Calculated properties

Task: estimate the DFT-PBE result for Ni3Cu3Al2 (No. 166).
Answer: density 7.317 g/cm³, mean distance to the nearest neighbour 2.480 Å, lattice constant a 4.058 Å, lattice constant c 20.08 Å and mean distance from the Al site to its 14 nearest neighbours 2.659 Å

Task: estimate the PET-MAD-S 1.6 (machine-learned potential) result for CdMg5Te6 (No. 5) (uniaxial strain ε = +2% along [010]).
Answer: volume 27.5 Å³/atom